Compound	Case	Functional	Remark	Result
Si<sub>0.5</sub>Ge<sub>0.5</sub>(100)-(2×1), with one Cl on each dimer atom	etch step (*Ge)(*Si)SiCl2 + HCl(g) → (*Si)SiCl3 + *GeH (HCl breaking the Si-Ge back bond; once the site has reacted with 1 Cl2), cell area 1.22 nm²	RPBE//r2SCAN+rVV10	r2SCAN+rVV10 missed its lab check on barriers; a lower path may exist; includes the strain of a crowded layer; one random arrangement of the alloy; other bonds change too	reverse barrier 1.23 eV
Si(100)-(2×1):H with one H per dimer atom	etch step (*Si)2(*SiH)SiF + HF(g) + H2O(g) → (*Si)(*SiH)SiF2 + *SiH + H2O(g) (HF breaking the Si-Si back bond, with H2O as the proton's relay; biaxially strained by -2%), in-plane cell area of 1.14 nm²	HSE06-D3(BJ)//r2SCAN+rVV10 with a ωB97M-V cluster correction	r2SCAN+rVV10 missed its lab check on barriers; a higher saddle may lie on the way; the saddle covers only a later part of the step; the saddle covers only part of the step	reverse barrier (from the adsorbed products) 1.75 eV
amorphous SiO2 with 4.1 OH per nm²	reaction O-H* + O-AlCl2* → (O)2AlCl* + HCl (later ligand exchange; following O-H* + AlCl3 → O-AlCl2* + HCl; the grafted Al is bonded to one O and one OH of the surface), 1.45 nm² cell	ωB97M-V//r2SCAN+rVV10 with a CCSD(T) cluster correction	r2SCAN+rVV10 missed its lab check on barriers; one patch of a glass that a learned potential made; other bonds change too	reverse barrier (from the adsorbed products) 0.27 eV; overall barrier (largest rise from any state to a later one, desorption included) 1.78 eV
threefold-coordinated Si atom (two Si neighbors, one O neighbor, one dangling bond) near the substrate interface in Si(001)/SiO<sub>2</sub>/HfO<sub>2</sub> model 2	0.5 Å into the Si from interface 1, the upper (001) face of Si against SiO2, total charge +1, reaction: Si-H + H on an anion → bare Si + H2	HISS	one path at one site in one model; the same calculation in HSE06 missed its lab check	reverse barrier 0.79 eV